First-principles data

Crystal; Space group; Case; Method; Remark; Formation energy from the elements [eV/atom]; measured
Ba2PbSn3O9; P4/mmm; -; LDA; doubtful: it includes the strain energy of another functional's geometry; -2.3; -
Sc2Ge2Te5; P-3m1; -; r2SCAN; doubtful: it includes the strain energy of another functional's geometry; -0.8; -
TaMoN2; P-6; -; RPBE; doubtful: it includes the strain energy of another functional's geometry; -0.5; -
Mo2Co3Pt3; Pmmm; -; PBEsol; -; -0.1; -
CrMnSTe; P3m1, no. 156; -; SevenNet-l3i5 (machine-learned potential); -; -0.3; -
CsH2SbO4; P21; -; MACE-MPA-0 (machine-learned potential); -; -1.5; -
MoFe6Co; P-6m2; -; PBEsol; -; 0.0; -
Ba₃PBi; P6̄m2, no. 187; -; PBE; -; -0.8; -
InGaAsSb; R3m, no. 160; -; MACE-MPA-0 (machine-learned potential); -; -0.2; -
Ta₅B₆; Cmmm, no. 65; -; r²SCAN+rVV10+SOC; doubtful: it includes the strain energy of another functional's geometry; -0.9; -
TiSe2; P42/nmc; -; PBEsol; -; -0.8; -
ZrW₃O₈; P1, no. 1; -; MS2; doubtful: it includes the strain energy of another functional's geometry; -2.1; -
tricobalt tetroxide; Fd3̄m, no. 227; -; PBEsol; -; -1.1; formation enthalpy -1.26 eV/atom (298 K)
NbOF₂; P4/mmm, no. 123; -; PBEsol; -; -2.8; -
MgZnO₂; R3̄m, no. 166; -; PBE; doubtful: it includes the strain energy of another functional's geometry; -2.0; -
MgZrSb₂; R3̄m, no. 166; -; PBE; -; -0.4; -
HgCu2; P-3m1; -; PET-OMAD-S (machine-learned potential); -; 0.2; -
Li₂IrWO₆; R3̄, no. 148; -; LDA; doubtful: it includes the strain energy of another functional's geometry; -2.2; -
VNbAs₂Cl₂; P2/m, no. 10; -; PBEsol; -; -0.6; -
WMoCu₅Ir; Amm2, no. 38; -; SCAN; doubtful: it includes the strain energy of another functional's geometry; 0.2; -
LaPd₂P₂; I4/mmm, no. 139; -; PBE; doubtful: it includes the strain energy of another functional's geometry; -1.0; -
CoMgCr₄O₈; F4̄3m, no. 216; -; AM05; "not the ground state; doubtful: it includes the strain energy of another functional's geometry"; -1.8; -
WVO₄; Cmmm, no. 65; ferromagnetically ordered; PBE; -; -2.2; -
PbSi₂C₂Sn; P3m1, no. 156; -; PBEsol; -; 0.5; -
cubic spinel cadmium orthostannate; -; -; r²SCAN+rVV10; doubtful: it includes the strain energy of another functional's geometry; -1.5; -
CrPt3Si4; R3; -; PET-OMat-S (machine-learned potential); -; -0.4; -
In4GaAsSb4; Cm; -; r2SCAN; -; -0.3; -
Ta₂NbSi₆; C222, no. 21; -; PET-OMat-S (machine-learned potential); -; -0.5; -
Pb₂SnTiO₆; P4/mmm, no. 123; -; PBE; -; -1.8; -
CuAlSb₂P₂; C2, no. 5; -; MACE-MPA-0 (machine-learned potential); -; 0.0; -
tin(IV) sulfide; P4₂/mnm, no. 136; -; PBE; doubtful: it includes the strain energy of another functional's geometry; -0.2; SnS2 (P-3m1): formation enthalpy -167 kJ/mol (298 K)
InCuAl₂O₄; P6̄m2, no. 187; -; PBE; -; -2.1; -